DFT results

formula; system; theory; remark; log10(k_max / s⁻¹) at 300 °C in 100 Pa N2, with k_max an upper bound on the rate constant
gas-phase reaction CH3NCH2 → CH2NCH2 + H; -; a collision-limit estimate on r2SCAN-D4//PBE0-D3(BJ) with Lindemann falloff; not checked against measurements; -14.6
gas-phase reaction AlH2Cp → AlH + CpH; -; transition-state theory on PBE0-D3(BJ) with Lindemann falloff; "the same calculation in ωB97M-V missed its lab check on main-group rates; the saddle lies below the separated products; a bond opens before this saddle, over an unknown barrier"; -5.6
gas-phase reaction CH3NHCN → CH3NCN + H; -; a collision-limit estimate on CCSD(T)//PBE0-D3(BJ) with Lindemann falloff; not checked against measurements; -18.4
gas-phase reaction CH2NCCH → CHCNCH + H; -; a collision-limit estimate on ωB97M(2)//PBE0-D3(BJ) with Lindemann falloff; not checked against measurements; -21.2
gas-phase reaction SiBr3Cl → SiBr3 + Cl; -; a collision-limit estimate on ωB97M-V//PBE0-D3(BJ) with Lindemann falloff; not checked against measurements; -23.6
gas-phase reaction Al(CH3CH(CH2)CH3)2I → Al(CH3CH(CH2)CH3)I + CH3CH(CH2)CH3; -; a collision-limit estimate on ωB97M-V//PBE0-D3(BJ) with Lindemann falloff; not checked against measurements; -9.6
gas-phase reaction CH2CNH → CH2CN + H; -; a collision-limit estimate on r2SCAN-D4//PBE0-D3(BJ) with Lindemann falloff; not checked against measurements; -11.9
gas-phase reaction NiI2 → NiI + I; -; a collision-limit estimate on r2SCAN-D4//PBE0-D3(BJ) with Lindemann falloff; "not checked against measurements; spin-orbit coupling is treated only roughly"; -14.9
gas-phase reaction Al(N(CH3)2)2(CH3O) → Al(N(CH3)2)(CH3N)(CH3O) + CH3; -; a collision-limit estimate on CCSD(T)//PBE0-D3(BJ) with Lindemann falloff; not checked against measurements; -13.4
the gas-phase reaction Co(CH2CHCH2)(CO)3 → Co(CO)3 + CH2CHCH2; -; a collision-limit estimate on CCSD(T)//PBE0-D3(BJ) with Lindemann falloff; "not checked against measurements; a large T1 diagnostic; the program warned about an electronic state"; -5.4
the gas-phase reaction Cu(hfac)2 → Cu(hfac) + hfac; hfac: hexafluoroacetylacetonate; a collision-limit estimate on PBE0-D3(BJ) with Lindemann falloff; not checked against measurements; -7.7
the gas-phase reaction CH3NC(CH3)NCH2 → CH3C(N)NCH2 + CH3; -; a collision-limit estimate on ωB97M-V//PBE0-D3(BJ) with Lindemann falloff; not checked against measurements; -10.2
the gas-phase reaction Al(C2H5)2(hfac) → Al(C2H5)(hfac) + C2H5; hfac: hexafluoroacetylacetonate; a collision-limit estimate on PBE0-D3(BJ) with Lindemann falloff; not checked against measurements; -0.2
the gas-phase reaction CH3CHCHCCH → CH3CHCCCH + H; -; a collision-limit estimate on CCSD(T)//PBE0-D3(BJ) with Lindemann falloff; not checked against measurements; -21.7
gas-phase reaction SiH3N(C(CH3)(NCH(CH3)2))(CH(CH3)2) → SiH3N(C(CH3)(NCH(CH3)2))(CHCH3) + CH3; -; a collision-limit estimate on ωB97M(2)//PBE0-D3(BJ) with Lindemann falloff; not checked against measurements; -10.4
gas-phase reaction OCHCHCO → CHCHO + CO; -; a collision-limit estimate on r2SCAN-D4//PBE0-D3(BJ) with Lindemann falloff; "not checked against measurements; a species has a lower, rearranged form; the products need a change of spin"; -13.6